DFT results

DFT (LDA) predicts that Hf3TaS2TeSe5 (space group Pm) (remark: doubtful: it includes the strain energy of another functional's geometry) has a mixing energy relative to Hf3TaS2Se6 and Hf3TaS2Te6 in the P2/m structure of 9.418 meV/atom.